First-principles data

Calculations on gaseous AsCl3 with PBE0-D3(BJ) yield an As-Cl bond length (central atom to ligand) of 2.168 Å, a q_IAO of the central As of 0.81 e and a central-atom As charge from Bader charge analysis of 1.39 e. Calculations on [Al(NH2OH)(H2O)5]³⁺ dissolved in water (octahedral, singlet, ligand bound by 1 O on N, protonated at amine N; ligand, in any protonation state: hydroxylamine) with ωB97M-V/SMD//B3LYP-D4 with no outer waters yield a Wiberg bond order from Al to the ligand's O on N of 0.49, a lowest Al–OH2 Wiberg bond index of 0.35 and an Al–H₂O Wiberg bond order (highest value) of 0.37. With ωB97X-D3(BJ), we obtain for gaseous GaMe(AsH3)⁻ (doublet, anion of: (arsine)(methyl)gallium) (remark: more diffuse functions might bind the anion more; the ion is at best metastable) a Ga–C separation of 2.106 Å, a Ga–As separation of 2.733 Å and an As-Ga-C bond angle of 88 degrees. Calculations on the gas-phase reaction In(OAc) → In + OAc with PBE0-D3(BJ) yield an interatomic distance from indium to the oxygen atom of the leaving ligand in the reactant of 2.318 Å, a total WMBO to the leaving ligand of 0.69, a QTAIM charge of the leaving ligand in the reactant of -0.76 e and a non-ZPE-corrected dissociation energy to fragments in their unrelaxed geometries of 444 kJ mol⁻¹. Calculations on a single gas-phase pair of neutral I and Os atoms (state: lowest found, energy reference: free atoms) with scalar-relativistic LDA (remark: not checked against measurements; lacks spin-orbit coupling, which matters here) yield a pair interaction energy at an interatomic distance of 2 Å of -0.906 eV, a pair interaction energy at an interatomic distance of 2.2 Å of -3.123 eV and a pair interaction energy at an interatomic distance of 2.4 Å of -3.582 eV. Calculations on the reaction CH2NH2* → CHNH2* + H* on Si-terminated C54-TiSi2(111) with rev-vdW-DF2 (remark: not checked against measurements) yield a ΔEr (each adsorbed species calculated separately) of 0.27 eV. With PBEsol ΔSCF on r2SCAN+rVV10 geometries, we obtain for a surface Al atom (bonded to 6 Ni and 4 Al, and to O of the adsorbate; 0.1 Å above the adsorbate-free surface's top heavy atom) beside intact adsorbed H2O2 on bare NiAl(110) (coverage 1.08 per nm²) (remark: its lab check passed, but had no case like this; its calibration, in a metal, may not carry over; at best metastable, as a reacted form is lower) a BE(Al 2p3/2) relative to the Fermi edge with single-line experimental calibration of 72.77 eV. With r2SCAN+rVV10, we obtain for HfO2 in the polar orthorhombic Pca2_1 structure doped with Si at 3.12% of cation sites and containing uncompensated O vacancies at 3.12% of O sites (stress-free, one SQS (Hf31SiO62), homogeneous switching, polar layers become spacers and spacers become polar) (remark: this method missed its lab check; real films switch at far lower fields) a theoretical intrinsic coercivity from the steepest slope of the polarization-reversal path, forward of 18.8 MV/cm and a homogeneous-switching coercive field from the path's steepest slope, backward of 11.0 MV/cm. With one-shot HSE06 on r2SCAN+rVV10 orbitals and geometries, we obtain for an isolated slab with 5 metal-atom layers built from bulk ferroelectric Pca21 Hf0.5Zr0.5O2 in the (010) orientation (polar c axis, layer-by-layer Hf/Zr ordering, no adsorbates) (remark: not checked against measurements; the k-mesh can miss a band edge) an EA (bulk band edge, higher-vacuum-level surface) of 3.02 eV and an electron affinity measured from the bulk EC to the lower of the two surface vacuum levels of 2.71 eV. Calculations on the reaction Ru(cod)(CO)3(g) + 10 H2(g) → Ru(s) + 3 CO(g) + 8 CH4(g) (cod: 1,5-cyclooctadiene) with ωB97M-V with measured sublimation enthalpies (remark: this method missed its lab check) yield an enthalpy change of the reaction at 298 K of -6.57 eV. With ωB97X-D3(BJ), we obtain for gaseous GeH2(GeH3)⁺ (singlet, cation of: (germyl)dihydridogermanium) a center-to-ligand Ge-H separation of 1.528 Å, a Ge–Ge distance of 2.442 Å, a smallest Ge-Ge-H angle (at the central atom) of 124 degrees, a largest Ge-Ge-H angle (at the central atom) of 125 degrees and a H-Ge-H angle (at the central atom) of 111 degrees. With PBEsol on r2SCAN+rVV10 geometries, we obtain for substitutional Zr_Ti at the 180° domain boundary on (110) in tetragonal PbTiO3 (strained to match SrTiO3 in a and b, defect carrying charge 0 at (0.5, 0.5, 0.5) in units of the non-polar parent's lattice vectors, sheet density of one defect per 91 Å² of wall) (remark: not checked against measurements) a barrier to the wall stepping through the defect in the more favorable direction of 0.117 eV, a domain-wall step barrier through the defect, harder direction of 0.117 eV, an overall migration barrier of the domain wall past the defect in the easier direction of 0.407 eV, a ΔE_barrier for the DW to pass the defect, overall, harder direction of 0.407 eV and a pristine-wall migration barrier for the same area of wall of 0.330 eV. With DD-RSH-CAM, we obtain for Cl on P's site in zinc-blende GaP [F-43m] (remark: a charge may not be stable) an E(0/2-) - E_VBM of 2.27 eV and an E_CBM - E(0/2-) of 0.04 eV. With r2SCAN with HSE06 band edges, we obtain for interstitial Ar in C [Fd-3m] (remark: the carriers may be the host's own; a lower state may be missing) a ZPL position for electron capture by a center of charge +1 of 3.74 eV, a lattice relaxation energy for electron capture by the +1 charge state of 0.19 eV, a mean phonon energy Eph for capture of an electron by the +1 charge state of 119 meV, a lower bound on the Huang–Rhys factor S for electron capture in charge state +1 of 1.6, a classical electron capture barrier for charge state +1 of 16.29 eV and a full width at half maximum of the emission band at 300 K for electron capture at charge +1 of 0.36 eV. Calculations on C3H4NS⁺(aq) (singlet; ligand, in any protonation state: thiazole) with B3LYP-D4/C-PCM with no outer waters yield a highest ν_harm of 3520 cm-1. With r2SCAN+rVV10, we obtain for Al0.67Sc0.33N, layered hexagonal, buckling suppressed by constraint, Ga dopant on 16.7% of cation sites (pinned to the wurtzite polymorph's (0001) surface mesh, biaxial in-plane strain of +1%, cation disorder from a single Al24Sc16Ga8N48 SQS) an effective CN of N of 3.7 and a mean N bond length of 1.936 Å. Calculations on sphalerite-type Al0.75Sc0.25N with 12.5% Ca occupancy of the cation sites and a compensating vacancy fraction of 4.17% on the N sites (no applied stress, one SQS realization with cell contents Al30Sc12Ca6N46) with DFT-LDA (remark: the same calculation in HSE06 missed its lab check) yield a calculated Eg (counting any defect levels) of 1.58 eV. With harmonic transition-state theory on r2SCAN+rVV10//rev-vdW-DF2, we obtain for the reaction AlH3(N(CH3)3)* → AlH2(N(CH3)3)* + H* on Al-terminated Al3Ti(110) (remark: the same calculation in rev-vdW-DF2 missed its lab check on barriers) a log10 of the forward rate coefficient in s⁻¹ at 200 °C of 13.0, a log10 of the forward rate coefficient in s⁻¹ at 300 °C of 13.0, a log10 of the forward rate coefficient in s⁻¹ at 400 °C of 13.1, a log10 of the backward rate constant in site⁻¹ s⁻¹ at 300 °C and unit coverages of 11.2 and a log10 of the fraction of gas-phase collisions with the surface that lead to reaction at 300 °C of 0.0. Calculations on an extra Ag atom in amorphous As2Se3 (charge 0, mean over cells) with DFT (r2SCAN) (remark: not checked against measurements; a learned potential made the glass; charge or spin leaves the guest in some cells; the guest binds to a flaw of the glass in some cells) yield an effective migration barrier over 10 Å, measured from the lowest site of 0.59 eV. With PBE0-D3(BJ), we obtain for the gas-phase reaction GeHEt3 → GeEt3 + H a bond dissociation enthalpy (BDE) at 298 K of 343.3 kJ mol⁻¹ and a reaction entropy ΔSr (298 K, 1 bar) of 120 J/(mol K). With r2SCAN-D4//ωB97X-D3(BJ), we obtain for the gas-phase dissociative electron attachment e⁻ + GaMe(OSiH3) → GaMe + SiH3O⁻ (remark: not checked against measurements) a 0 K thermochemical limit for the reaction of 0.12 eV. Calculations on gaseous Al(vinyl)Cl2⁺ (doublet, cation of: dichloro(vinyl)aluminium) with ωB97X-D3(BJ) yield a net Hirshfeld charge on the Al atom of 0.66 e, a vinyl ligand charge (Hirshfeld) of 0.51 e, a Hirshfeld charge on each Cl atom of -0.09 e, an Al Hirshfeld spin population of 0.07, a Hirshfeld spin population on the ethenyl ligand of 0.89 and a Hirshfeld ρs per Cl atom of 0.00. With ωB97M-V/C-PCM//B3LYP-D4, we obtain for the Si–Si cleavage step in silicon wet etching by aqueous HF2⁻ with NH4⁺ (cluster model Si(SiH3)F2-SiH3) (1 M pre-complexed etchant, +3 explicit H2O, associative route) (remark: this method missed its lab check; the change with temperature is unreliable; rough, as its top isn't a saddle; B3LYP-D4 and ωB97M-V disagree, so the saddle may be misplaced) a log₁₀(k_TST/s⁻¹) per bond (80 °C, [preassociated etchant] = 1 M) of 1.1. Calculations on the gas-phase addition reaction of MoO2F2 with CH3OH giving MoO(CH3O)(OH)F2 with CCSD(T)//ωB97X-D3(BJ) (remark: not checked against measurements; its basis overbinds saddles with such heavy atoms, so the barrier is probably too low) yield an activation enthalpy at 298 K relative to the separated reactants on the singlet surface of 49.8 kJ mol⁻¹.